1. clean GaN(10-10) slab, surface Ga atom (bonded to 4 N; 0.8 Å below the surface's top heavy atom; one of 6 alike): r2SCAN on r2SCAN+rVV10 geometries ground-state Bader charge of Ga 1.63 e, q_Bader(Ga) with the core hole (hole charge included) 1.96 e
2. InGaZnO4 [P2/m], Va_Zn, Ga and Zn ordered in rows, charge -2, atom: Ga with 5 O at 1.87 to 2.02 Å, 3.1 Å from the defect: r²SCAN ground-state Bader charge of Ga 1.93 e, change in Ga Bader charge relative to the perfect crystal 0.00 e
3. beta-Ga2O3 [C2/m], Mg on Ga's site next to a vacancy of O, charge +1, on the O site with 4 Ga at 1.87 to 2.08 Å and the Ga site with 6 O at 1.94 to 2.08 Å: r²SCAN Q_Ga (Bader, single atom at r = 3.5 Å from the defect centre) 1.88 e, avg. Bader charge (4 O sites, 3.7 Å from defect center) -1.29 e, Q_O (Bader, single atom at r = 5.5 Å from the defect centre) -1.31 e